Simulation summary

Crystal	Space group	Case	Theory	Remark	Result	expt.
GaAl₅AgSr	P4mm	-	PET-OMAD-S (machine-learned potential)	-	volume 20 Å³/atom	-
Sc₄SiSe₃	I4/mmm	neutral Si on the Se site (site 2 of 2), 32-atom simulation cell, with respect to the elemental phases	DFT (PBEsol)	-	formation energy 1.9 eV	-
ZnSiO₃(11-20)	R3m	film thickness 11.0 Å	DFT (PBEsol)	-	electron affinity 4.2 eV	-
Ag₄RuY₅	-	(101) film, ~10 Å thick, indexed on the ordered crystal's axes, outermost Ag replaced by Au	hybrid DFT (HSE06)	-	work function 3.5 eV	-
SnPbGe3Si	Cm	-	DFT (PBEsol)	-	density of states within about 0.4 eV of the Fermi level 0.102 states/eV per atom; energy of mixing from SnGe4Si and SnPb4Si in the Cm structure 48.55 meV/atom	-
Cu₂CaSrAs₂(11-20)	P-3m1	film thickness 4.2 Å	DFT (PBEsol)	-	surface energy 1.0 J/m2	-
anti-PbCl2-type Rb₂Te(010)	-	film thickness 11.0 Å	DFT (r2SCAN)	-	electron affinity 1.3 eV	Rb2Te (phase not stated): electron affinity 0.5 eV
Zr₃N₂(11-20)	R3m	film thickness 4.8 Å	HISS	-	computed band gap 0.0 eV	-
IrFr₃F₆(110)	Fm-3m	film thickness 10.2 Å	DFT (r2SCAN)	-	surface energy 0.3 J/m2	-
SnRh₅(010)	C2/m	film thickness 3.9 Å	DFT (LDA)	-	computed band gap 0.0 eV	-
Nb₂TaSc₃C₆	C2/m	-	hybrid DFT (HSE06)	-	density of states within about 0.4 eV of the Fermi level 0.108 states/eV per atom	-
Cu₂TeSe₃(010)	Cc	film thickness 11.4 Å	hybrid DFT (HSE06)	-	computed smallest direct gap 1.527 eV	-
ZrSiO4	I41/amd	Ce substituting for Zr, 1 in 6	PBEsol0	-	computed widest gap near the Fermi level 4.706 eV; computed gap between filled and empty levels 4.706 eV	undoped ZrSiO4 (body-centred tetragonal, I41/amd): band gap 6.5 eV (approximate)
Ga₂Te₃	I4₁md	substitutional As impurity at the Te site (2-fold site), site fraction 1/18	hybrid DFT (HSE06)	-	computed widest gap near the Fermi level 0.811 eV; computed gap between filled and empty levels 0.811 eV; net spin moment of the cell 1 μB; largest spin moment on one atom 0.455 μB	undoped Ga2Te3 (defect zincblende, F-43m): band gap 1.35 eV
BaH₄O₂Br₂	C2/c	-	MACE-MPA-0+D3(BJ) (machine-learned potential)	-	formation energy -1.7 eV/atom	formation enthalpy -1366.1 kJ/mol (298 K)
BiInS	C2/m	-	HSE06+D3	-	mean spacing of the layers 5.714 Å	-
NbRh2Al3	P4/mmm	(110) surface, 4.2 Å film	hybrid DFT (HSE06)	doubtful: it includes the strain energy of another functional's geometry	surface energy 2.0 J/m2	-
AuPt₃Sr₂Si₄	P-4m2	neutral Pt on the Au site, supercell of 40 atoms	OFR2	-	density of states within about 0.4 eV of the Fermi level 0.428 states/eV per atom	-
GaZnAu₄Sc₂(11-20)	R-3m	film thickness 9.2 Å	HISS	-	density of states within about 0.2 eV of the Fermi level 0.434 states/eV per atom	-
Mn7CdO12	Im-3	neutral Mn vacancy (6-fold site), 40-atom cell, from the pure elements	SOGGA	doubtful: it includes the strain energy of another functional's geometry	formation energy 2.9 eV	-
LaPdNiGe2	P4/nmm	(100) surface, 6.3 Å film	SOGGA	-	work function 3.8 eV	-
TlNaO₂(101)	I4₁/amd	film thickness 8.5 Å	r2SCAN+rVV10	-	surface energy 0.8 J/m2	-
Al₇MgBa₂	P-4m2	substitutional Pb impurity at the Mg site, site fraction 1/4	DFT (r2SCAN)	-	lattice constant a 4.619 Å; lattice constant c 11.49 Å; mean distance from the doped site to its 4 nearest neighbours 2.851 Å; change in volume per atom 0.539 %	-
PdCo2NiGe2	P3m1	-	DFT (r2SCAN)	doubtful: it includes the strain energy of another functional's geometry	formation energy -0.1 eV/atom	-